Simulation summary

Crystal & Case & Theory & Remark & Binding energy to the surface (negative if bound) [eV] \\
\hline
SiMe2(NMe2)2 adsorbed on α-cristobalite SiO2(101) with 4.9 single silanols per nm² & intact molecule, surface coverage 0.61 nm^-2 & rev-vdW-DF2//r²SCAN+rVV10 & the same calculation in r2SCAN+rVV10 missed its lab check & -0.96 \\